| crystal | space group | system | theory | remark | result |
|---|---|---|---|---|---|
| 2-atom palladium nucleus on the clean monoclinic HfO2(-111) surface | - | most stable of the structures adsorbed flat | r2SCAN+rVV10 | - | smallest Pd-Pd separation within the cluster 2.65 Å; d_min(O_surf) 2.19 Å; Bader net charge on the supported cluster (positive = electron-deficient) -0.03 e; Hirshfeld net spin population N↑ − N↓ of the cluster 0.0 μB; adhesion energy from a single-point free-cluster reference at the supported geometry (positive if bound) 3.67 eV |
| an isolated pair of neutral Sb and I atoms | - | lowest electronic state found, classical scattering by the repulsive part of the potential, by centre-of-mass energy | scalar-relativistic Hartree-Fock | not checked against measurements | cross section for momentum transfer at an energy of 100 eV 6.09 Å²; cross section for momentum transfer at an energy of 300 eV 3.83 Å²; cross section for momentum transfer at an energy of 1000 eV 2.17 Å²; cross section for momentum transfer at an energy of 3000 eV 1.15 Å² |
| attack of HCl(aq) that breaks the Si–N bond of Si(NH2)2(OH)-NHSiH3 (a cluster representing silicon nitride) | - | associative reaction path, 1 M etchant as a preformed complex, 3 added explicit waters | ωB97M-V/C-PCM//B3LYP-D4 | this method missed its lab check | relative Gibbs energy of intermediate 3 (adduct, 25 °C, separated reactants = 0) 8.6 kJ mol⁻¹; Gibbs energy of the fourth transition state relative to the separated reactants (Si-N breaks and Si-Cl breaks, 25 °C) 15.2 kJ/mol; Gibbs free energy of the product complex relative to the separated reactants at 25 °C -44.6 kJ mol⁻¹ |
| amorphous SiO2 with a free OH density of 1.4 nm⁻² | - | etch step (*O)3Si(OH) + HCl(g) → (*O)3SiCl + H2O(g) (HCl replacing OH), reaction site: Si, initial bonds to O: 1.62, 1.63, 1.65 and 1.66 Å, bond broken: 1.62 Å, cell area: 1.45 nm² | rev-vdW-DF2//r2SCAN+rVV10 | r2SCAN+rVV10 missed its lab check on barriers; one patch of a glass that a learned potential made; one site of one small amorphous model; the surface is metastable, as it has a lower form | energy barrier from the adsorbed reactants to the transition state 1.05 eV; ΔETS vs. isolated reactants 0.70 eV; backward activation energy Ea,b (adsorbed products as reference) 0.68 eV |
| TiO2:Dy (rutile, 2 Dy_Ti + 1 V_O in 12 f.u.) | - | minimum-energy configuration among those examined, no residual stress, sp. gr. P1, rutile parent-cell axes (a ≤ b) | DFT-LDA | not checked against measurements; the rutile cell is partly reconstructed; the rutile cell can't hold a distortion that may lower it | unit-cell dimension a 4.589 Å; b lattice parameter 4.607 Å; length of lattice vector c 3.059 Å; cell volume divided by the number of formula units 32.26 Å³; largest deviation of α, β or γ from 90° 3.9 ° |
| clean Mo(110) | - | reaction Mo(NMe2)4 → Mo(NMe2)3* + NMe2* (Mo(NMe2)4 = tetrakis(dimethylamido)molybdenum), lateral cell area: 1.12 nm² | optB88-vdW//r2SCAN+rVV10 | r2SCAN+rVV10 missed its lab check on barriers; a higher saddle may lie on the way; other bonds change too; the adsorbed molecule has a nearly broken bond | Ea from the adsorbed state 0.03 eV |
| wurtzite Al0.75Sc0.25N:Hf with 6.25% cation-site substitution and 2.08% of cation sites vacant for charge compensation | - | film orientation (0001), +2% biaxial strain, Al32Sc12Hf3N48 simulation cell, one quasi-random structure | r2SCAN+rVV10 | not checked against measurements | a-axis length 3.339 Å; unit-cell dimension along the c axis 4.802 Å |
| [Zn(C2H4NO2)(H2O)4]⁺ cation in water | - | octahedral, singlet, ligand bound by 1 O on N and 1 carbonyl O, protonated at amide N; ligand, in any protonation state: acetohydroxamate | B3LYP-D4/C-PCM with no outer waters | - | distance from the most positive H to its bonded O atom 0.971 Å; vibrational ZPE 431.5 kJ mol⁻¹; coordination number of Zn 6 |
| β-gallium(III) oxide | No. 12 | N_O-V_O associate, charge 0, spin 1/2, on the O site with 3 Ga at a mean 1.91 Å and the O site with 4 Ga at a mean 2.01 Å, about Cs symmetry, nucleus: O with 4 Ga at 1.88 to 2.07 Å, 1.88 Å from the atom with the most spin | HSE | this charge is never the stable one | atomic p spin population ρp (PAW sphere) 0.033 electrons |
| the aqueous oxidation of the Ge-H bond of Ge(GeH3)F2-H (a cluster model of germanium) by peracetic acid | - | 3 further explicit waters, etchant at 1 mol/L, one-step oxidation | ωB97M-V/SMD//B3LYP-D4 | this method missed its lab check; probably too high, as this functional overestimates saddles with a long O-O bond | Gibbs energy of the transition state relative to the separated reactants (2 Ge-O bonds form, H-O forms, Ge-H breaks, O-O breaks and 2 H transfers, 25 °C) 138.7 kJ/mol |
| Ti-substituted ZnO (P63mc, Zn-site dopant fraction 6.25%, dopant concentration 2.6×10²¹ cm⁻³) | - | neutral dopants in a periodic supercell, undoped r2SCAN lattice parameters, without SOC | r²SCAN | not checked against measurements | shift of the valence band maximum on doping, referenced to the host atomic cores -0.018 eV; valence-band-edge spectral weight after doping 73 %; Ti contribution to the valence band maximum 0.2 %; spin splitting at the top of the valence band (E_minority − E_majority) 0.002 eV; CBM shift upon doping, with host-core alignment -0.001 eV; retained spectral weight at the conduction band minimum (CBM) 96 % |
| wurtzite gallium(III) nitride | No. 186 | gallium-vacancy-assisted migration of gallium-site silicon, path: the lowest for long-range travel within one plane, charge -2 | r²SCAN | a rival form or path lies close; not checked against measurements | energy barrier to migration with the cell volume changed hydrostatically by -1.5% 3.451 eV; energy barrier to migration with the cell volume changed hydrostatically by +1.5% 3.612 eV; Em at -2% biaxial (001) in-plane strain 3.399 eV; Em at +2% biaxial (001) in-plane strain 3.615 eV; migration energy at -1% strain under uniaxial stress along [100], most favorable orientation 3.414 eV; migration energy at +1% strain under uniaxial stress along [100], most favorable orientation 3.503 eV |